Calculated properties

Q: What does r²SCAN give for Al4Cu2NiPt (Fmm2)?
A: The volumetric mass density is 7.818 g/cm3, the avg. NN distance rNN is 2.518 Å, the lattice parameter along the a axis is 5.912 Å, the b-axis length is 11.85 Å and the lattice parameter c is 11.85 Å.

Task: estimate the HSE06+D3 result for ZrSn2S6 (P-31c).
Answer: volumetric mass density 4.059 g/cm3, avg. NN distance rNN 2.558 Å, lattice parameter along the a axis 6.349 Å and lattice parameter c 12.21 Å

Task: estimate the HSE result for CdHfN2 (P3m1).
Answer: volumetric mass density 9.727 g/cm3, avg. NN distance rNN 2.178 Å, lattice parameter along the a axis 3.313 Å, lattice parameter c 5.726 Å and mean Cd-site bond distance (CN = 4) 2.292 Å

In experiments on O2Zn (cubic, Pa-3), the density is 5.6 g/cm³ (X-ray density, Z = 4).
Q: What does r²SCAN give for O2Zn (Fm-3m)?
A: The volumetric mass density is 5.532 g/cm3, the avg. NN distance rNN is 2.117 Å, the lattice parameter along the a axis is 4.890 Å and the minimum distance from Zn to any other atom is 2.117 Å.

Task: estimate the r²SCAN result for AsPS6Sn (R3).
Answer: volumetric mass density 3.717 g/cm3, avg. NN distance rNN 2.308 Å, lattice parameter along the a axis 6.220 Å, lattice parameter c 16.68 Å and mean As-site bond distance (CN = 6) 2.590 Å

Task: estimate the GGA-PBEsol result for Fe2Mn3Ni2Pt (R3m) (remark: doubtful).
Answer: volumetric mass density 10.89 g/cm3, avg. NN distance rNN 2.434 Å, lattice parameter along the a axis 2.525 Å, lattice parameter c 48.78 Å and mean Pt-site bond distance (CN = 12) 2.595 Å

Task: estimate the GGA-PBEsol result for Li3VO4 (C2/m).
Answer: volumetric mass density 3.435 g/cm3, avg. NN distance rNN 1.912 Å, lattice parameter along the a axis 9.554 Å, b-axis length 2.853 Å, lattice parameter c 4.936 Å and conventional unit cell angle β 102.7 deg

Task: estimate the HSE06+D3 result for CI2Se4 (Pna2_1).
Answer: volumetric mass density 4.326 g/cm3, avg. NN distance rNN 2.178 Å, lattice parameter along the a axis 22.33 Å, b-axis length 4.545 Å, lattice parameter c 8.800 Å and average distance from the I site to its first coordination shell 2.756 Å